Simulation summary

double perovskite Sr2NiTeO6 in C2/m was studied in HSE06, where its ion-clamped dielectric constant equals 3.79, its RI equals 1.95, its double refraction equals 0.013, its sub-gap reflectivity R equals 0.103 and its electronic polarizability volume equals 14.3 Å³ per formula unit.